With PBEsol, we obtain for Ru substituting for Ni at the (101) twin boundary in MnP-type NiSi (one solute atom per 1.01 nm²) (remark: not checked against measurements) a segregation energy from a substitutional site in bulk NiSi (negative if bound) (most stable site) of 0.11 eV.

With r2SCAN+rVV10, we obtain for the Cl-for-Ni substitution at the bilayer-graphene/Pnma NiSi(010) coincidence interface (substituting on the most open Ni site, one solute atom per 1.13 nm², matched at 4:21 surface cells, rotated by 12.6°, graphene strained by 2.4% and 1%) (remark: not checked against measurements; an idealized interface, with no sites tried inside the graphene; the solute relaxes over 1 Å off that site) a segregation energy from a substitutional site in bulk NiSi (negative if bound) of -5.73 eV.

With r2SCAN, we obtain for the P-for-Si substitution at the coincidence interface of Ta-terminated TaN(0001) (WC structure type) on Pnma NiSi(010) (substituting for Si 2.8 Å from the interface plane, one solute atom per 1.42 nm², matched at 5:19 surface cells, rotated by 7.4°, TaN strained by 3.5% and -3%) (remark: not checked against measurements; an idealized interface, with no sites tried inside the TaN) a segregation energy from a substitutional site in bulk NiSi (negative if bound) of -0.29 eV.